Simulation summary

## Cd2Zn2(SH)S3Br [P2_1/m, #11]
G0W0@r2SCAN, before the exciton results
computed QP gap Eg (G₀W₀, no e–h interaction): 3.34 eV

## InTi5O4Te2 [P4/mmm, #123]
r²SCAN results
volume: 17.0 Å³/atom

## LiCd2AlTe4 [I-4, #82], hydrogen at an interstitial site (H_i)
r²SCAN results
lattice volume expansion due to a single hydrogen interstitial: 17.1 Å^3

## Rh3Bi14 [Fddd], (111) surface
r2SCAN+rVV10 results
remark: perhaps lowered by a distortion
surface energy σ: 0.43 J m-2

## Zn2(NH2)F3 [Pmmn, #59]
r2SCAN+rVV10 results
stabilisation energy of the self-trapped hole relative to the delocalised hole: 0.92 eV
self-trapped hole (STH) level above Ev: 2.06 eV

## lead hafnate [Pnma, #62]
r²SCAN results
modulus of elasticity in shear: 35 GPa
Young's modulus (Y): 91 GPa

## Mn2HfN3 [C2/m, #12]
r²SCAN results
highest magnetic moment on any atom: 3.65 μB
μ_0M_s: 0.00 T
unsigned degree of spin polarisation at EF: 0.00 %
energy of the lowest non-ferromagnetic order relative to the ferromagnetic state: -94 meV per magnetic atom

## CuTaO4 [Imma, #74]
r2SCAN+U+rVV10 results
highest magnetic moment on any atom: 1.05 μB
μ_0M_s: 0.38 T
energy of the lowest non-ferromagnetic order relative to the ferromagnetic state: 7 meV per magnetic atom